Simulation summary

monoclinic HfO2 (P21/c), C on O's site next to W on Hf's site, charge +1, spin 1/2, on the O site with 4 Hf at a mean 2.20 Å, about C1 symmetry, nucleus: Hf with 6 O at 2.03 to 2.23 Å and 1 C at 2.44 Å, 2.44 Å from the atom with the most spin
functional: HSE06 hybrid DFT
remark: hardly checked against measurements for such a metal; this charge is never the stable one; the isotropic part lacks core polarization
principal ¹⁷⁷Hf hyperfine value (smallest in size): 31.2 MHz
principal ¹⁷⁷Hf hyperfine value (middle in size): 32.2 MHz
principal ¹⁷⁷Hf hyperfine value (largest in size): 56.0 MHz